Simulation summary

rhombohedral B6 Ta1 W2 (R3̄m) by r2SCAN -> volumetric mass density 12.38 g/cm³, E_hull (compound itself excluded from the hull) 54 meV atom⁻¹, cohesion energy 7.23 eV per atom, electronic density of states at the Fermi level N(EF) 0.29 per eV per atom
monoclinic Bi1 La1 O12 Ta2 Y2 (P2/c) by PBEsol -> volumetric mass density 7.72 g/cm³, E_hull (compound itself excluded from the hull) 27 meV atom⁻¹
theta-tantalum nitride by r2SCAN -> volumetric mass density 15.03 g/cm³, E_hull (compound itself excluded from the hull) 22 meV atom⁻¹, cohesion energy 7.71 eV per atom, electronic density of states at the Fermi level N(EF) 0.03 per eV per atom; vs expt.: TaN (hexagonal, P-62m): cohesive energy = 7.8 eV per atom (atomization enthalpy at 298 K, thermochemical cycle); TaN (phase not stated): density = 14.4 g/cm³
Ta4Ni3Si2 (P-62m) by r2SCAN -> volumetric mass density 12.37 g/cm³, cohesion energy 6.45 eV per atom, electronic density of states at the Fermi level N(EF) 0.604 per eV per atom